Calculated properties

MoTe2OF5 (P-1) by r2SCAN+rVV10 => B0 17 GPa
N2TaV (P-6m2, #187) by DFT-r2SCAN => B0 347 GPa
zircon-type BiO4V by r2SCAN+U => B0 125 GPa; vs experiment: BiO4V (C2/c): bulk modulus = 150 GPa
Be2Te3O8 (C2/c) by DFT-r2SCAN => B0 32 GPa
BaRbSe4V (Pnma, #62) by DFT-r2SCAN => B0 25 GPa
Lu2Ni17 (P63/mmc, #194) by DFT-r2SCAN => B0 181 GPa
Zn2Ge3O8 (Pmn21) by DFT-r2SCAN => B0 197 GPa
Cu2Sc2O5 (Pna21) by r2SCAN+U+rVV10 => B0 158 GPa
O7Tl4V2 (P-3m1, #164) by DFT-r2SCAN => B0 37 GPa
O8Ta2W (Cmm2, #35) by DFT-r2SCAN => B0 233 GPa
GaLuO4Zn (P2/m, #10) by DFT-r2SCAN => B0 175 GPa
ordered Sn0.1Si0.9 (P21, #4) by r2SCAN+rVV10 => B0 91 GPa
Zn4BeS5 (I-4m2) by r2SCAN+rVV10 => B0 85 GPa
Sm(HSeO3)(SeO3)·2H2O (P212121, #19) by r2SCAN+rVV10 => B0 36 GPa
CuF6Sb (Fm-3m, #225) by DFT-r2SCAN => B0 61 GPa
KLaO5W (P212121, #19) by DFT-r2SCAN => B0 45 GPa